Computed values

At the r2SCAN on r2SCAN+rVV10 geometries level, one Xe atom in GeSe2 glass (at one supercell's bottleneck, with a closest Xe–Se contact of 3.50 Å and its centre 2.17 Å from the nearest atom of the empty host) (remark: not checked against measurements; a learned potential made the glass; the top is approximate, as no saddle converged) shows a permeation activation energy E_P (maximum along the most favorable pathway through the glass, measured from the free gas) of 1.29 eV and an activation energy for diffusion, from the most stable site to the top of the easiest path through the glass of 1.27 eV.
At the PBE0-D3(BJ) on r2SCAN+rVV10 geometries level, one N2 molecule in GeS2 glass (at one cell's bottleneck, in a ring of 9 Ge and 9 S atoms, centred 2.42 Å from the nearest atom of the undisturbed glass, closest contact N to S 3.11 Å) (remark: not checked against measurements; a learned potential made the glass; the energy may include a settling of the glass) shows a permeation activation energy E_P (maximum along the most favorable pathway through the glass, measured from the free gas) of 0.26 eV and an activation energy for diffusion, from the most stable site to the top of the easiest path through the glass of 0.53 eV.
According to rev-vdW-DF2 on r2SCAN+rVV10 geometries, one CO2 molecule in TiSi2O6 glass (at one cell's bottleneck, in a ring of 3 Ti, 3 Si and 6 O atoms, centred 2.28 Å from the nearest atom of the undisturbed glass, closest contact O to O 2.58 Å) (remark: not checked against measurements; a learned potential made the glass; for the intact gas, which may also react with the glass) has a permeation activation energy E_P (maximum along the most favorable pathway through the glass, measured from the free gas) of 1.00 eV and an activation energy for diffusion, from the most stable site to the top of the easiest path through the glass of 1.45 eV.
According to PBE0-D3(BJ) on r2SCAN+rVV10 geometries, one He atom in MgAl2O4 glass (at one cell's bottleneck, in a ring of 4 Al and 4 O atoms, centred 1.67 Å from the nearest atom of the undisturbed glass, closest contact He to Al 2.00 Å) (remark: not checked against measurements; a learned potential made the glass; bonds of the glass change) has a permeation activation energy E_P (maximum along the most favorable pathway through the glass, measured from the free gas) of 1.61 eV and an activation energy for diffusion, from the most stable site to the top of the easiest path through the glass of 1.39 eV.
According to r2SCAN+rVV10, one Ar atom in MgSiO3 glass (remark: not checked against measurements; a learned potential made the glass; in some cells a lower path may be missing, or one of the path's saddles is unconfirmed, so the barrier may be too low) has a median permeation barrier over 5 cells (highest point on the lowest-barrier path through the glass, relative to the free gas) of 3.40 eV, an E_perm incl. ZPE (top of easiest path through the glass vs. free gas, median of 5 cells) of 3.43 eV, a median percolation barrier for diffusion through 5 glass cells, each measured from its deepest site of 2.80 eV and a migration energy E_m including zero-point energy (highest point of the easiest path across the glass, relative to the most stable site, 5-cell median) of 2.81 eV.